{"formula": "Li₂SrPH", "sg": "Cmcm, #63", "xc": "PET-OMAD-S (machine-learned potential)", "energy of formation [eV per atom]": -0.8}
{"formula": "wurtz-stannite Ag₂CdSiS₄", "case": "As(Cd) center, on 1 of 4 sublattice sites", "xc": "hybrid DFT (HSE06)", "remark": "doubtful: it includes the strain energy of another functional's geometry", "substitution energy [eV]": 2.8}
{"formula": "PbMn₂Cl₆(101̄1) surface", "sg": "P3̄1m, #162", "case": "12.4 Å thick film", "xc": "DFT-LDA", "net moment [μB per atom]": 1.1}
{"formula": "Mg₅Y₆Bi", "sg": "Immm, #71", "case": "neutral Bi(Mg) center (site 1 of 3), 24-atom cell, μi = μi(pure element)", "xc": "DFT-LDA", "remark": "doubtful: it includes the strain energy of another functional's geometry", "defect formation energy [eV]": -1.6}
{"formula": "RuB2", "case": "(110) film, about 7 Å thick", "xc": "rMGGAC", "density of states within about 0.2 eV of the Fermi level [states/eV per atom]": 0.325}
{"formula": "ZrFeCo4", "sg": "F-43m", "case": "neutral Fe vacancy, 24-atom cell, from the pure elements", "xc": "r2SCAN+rVV10", "defect formation energy [eV]": 2.2}
{"formula": "LaPd₂Au(001) surface", "sg": "Pmma, #51", "case": "6.8 Å thick film", "xc": "DFT (r2SCAN)", "density of states within about 0.2 eV of the Fermi level [states/eV per atom]": 0.527}
{"formula": "half-Heusler TiPtGe", "case": "Re(Pt) center, on 1 of 8 sublattice sites", "xc": "MS0", "theoretical widest gap near the Fermi level [eV]": 1.094, "theoretical gap between filled and empty levels [eV]": 0.000}
{"formula": "YbMgSn(101̄0) surface", "sg": "P6̄2m, #189", "case": "6.5 Å thick film", "xc": "DFT (r2SCAN)", "mean distance to the nearest neighbour [Å]": 2.972, "distance between the film's outermost nuclei [Å]": 5.454, "shortest distance between two atoms [Å]": 2.854}
{"formula": "Mg₂HfO₄", "sg": "Fd3̄m, #227", "xc": "LAK", "theoretical widest gap near the Fermi level [eV]": 5.397, "theoretical gap between filled and empty levels [eV]": 5.397}
{"formula": "Pt₇Cu", "sg": "Fm3̄m, #225", "case": "Au(Pt) center (next to 12 Pt), on 1 of 28 sublattice sites", "xc": "optB86b-vdW", "remark": "doubtful: it includes the strain energy of another functional's geometry", "substitution energy [eV]": 0.5}
{"formula": "Pd₉NiIn₂", "sg": "P4/mmm, #123", "case": "Fe(Pd) center (site 3 of 4), on 1 of 18 sublattice sites", "xc": "TM", "remark": "doubtful: it includes the strain energy of another functional's geometry", "substitution energy [eV]": 0.7}
{"formula": "W₂N₃", "sg": "Cm, #8", "case": "Sn(W) center (site 1 of 3), on 1 of 12 sublattice sites", "xc": "r2SCAN+rVV10", "density of states within about 0.4 eV of the Fermi level [states/eV per atom]": 0.190}
{"formula": "CaTaIr(101) surface", "sg": "P4/nmm, #129", "case": "3.7 Å thick film", "xc": "optPBE-vdW", "theoretical band gap [eV]": 0.0}
{"formula": "Cs₂LaAgI₆", "case": "(101̄0) surface slab, with a thickness of about 7 Å", "xc": "DFT (PBEsol)", "lattice constant a [Å]": 7.055, "lattice constant b [Å]": 8.362, "mean distance to the nearest neighbour [Å]": 3.193, "height between the outermost atoms [Å]": 4.866}
{"formula": "WC-type RuB", "xc": "r2SCAN+SOC", "density of states within about 0.4 eV of the Fermi level [states/eV per atom]": 0.283}
{"formula": "LuSbO₄", "sg": "P4/nbm, #125", "xc": "HSE06+BSE", "refractive index at 589 nm with excitons": 2.156}
{"formula": "MgLa3AlS7", "sg": "P63", "case": "Sb substituting for S (site 3 of 3), 1 in 14", "xc": "mBEEF", "net spin moment of the cell [μB]": 0.999, "largest spin moment on one atom [μB]": 0.263}
{"formula": "L21 GdPd₂In", "xc": "HISS", "net moment [μB per atom]": 1.8}
{"formula": "PdS(112̄0) surface", "sg": "P6₃/mmc, #194", "case": "7.2 Å thick film", "xc": "DFT (PBEsol)", "work function [eV]": 5.3}
{"formula": "Ba₅Bi₂O₂", "sg": "P4/mmm, #123", "case": "Se(Bi) center (12-fold site), on 1 of 8 sublattice sites", "xc": "vdW-DF-C09", "remark": "doubtful: it includes the strain energy of another functional's geometry", "substitution energy [eV]": -0.5}
{"formula": "InGa2AlP4", "sg": "P1", "case": "neutral In-on-Al antisite, 48-atom cell, from the pure elements", "xc": "PET-MAD-S 1.6 (machine-learned potential)", "defect formation energy [eV]": 0.8}
{"formula": "HfTi₅C₃", "sg": "C2/m, #12", "case": "Zr(Hf) center, on 1 of 4 sublattice sites", "xc": "PET-MAD-S 1.6 (machine-learned potential)", "substitution energy [eV]": 0.2}
{"formula": "Ti3FeN", "sg": "Cmcm", "xc": "r2SCAN+rVV10", "volume [Å³ per atom]": 12}